{"formula": "monoclinic CuGa2LiS2Se2", "sg": "C2, no. 5", "xc": "PBEsol+D3(BJ)", "remark": "doubtful: it includes the strain energy of another functional's geometry", "energy of mixing from LiCuGa2Se4 and LiCuGa2S4 in the I-4 structure [meV/atom]": 3.811}